DFT results

* Co$_5$Cu (#65), biaxially strained by +1.5% in the (100) plane: PBEsol magnetic moment per atom 1.35 μB per atom
* orthorhombic CuSrO$_2$, uniaxial strain ∥ [010]: +2%, transverse dimensions constant: LDA magnetic moment per atom 0.00 μB per atom
* CoMn$_4$Ta$_5$ (#123), at 16 gigapascals: TPSS magnetic moment per atom 0.15 μB per atom
* Al$_2$NiCo (#225): PBEsol magnetic moment per atom 0.08 μB per atom
* ZnMoCl6 (R-3): PBEsol magnetic moment per atom 0.25 μB per atom
* Co$_5$Pt$_6$Si (#65): EV93 magnetic moment per atom 0.95 μB per atom
* FeRuSr$_2$O$_6$ (#12), [100] axis strained uniaxially by +0.5%: BEEF-vdW (remark: doubtful: the result may owe much to the strain of another method's geometry) magnetic moment per atom 0.71 μB per atom
* RhMgF$_6$ (#143): PBEsol magnetic moment per atom 0.12 μB per atom
* CoRhTiGe (#160): HSE06 magnetic moment per atom 0.00 μB per atom
* Ti2ZrCo3 (P4/mmm), on the lattice of Hf2ZrCo3: PBEsol (remark: doubtful) magnetic moment per atom 0.36 μB per atom
* MnAl (manganese aluminum) (#221), noncollinear tetrahedral spin configuration: HISS magnetic moment per atom 0.00 μB per atom
* Cu$_4$P$_2$O$_9$ (#62): PBEsol magnetic moment per atom 0.13 μB per atom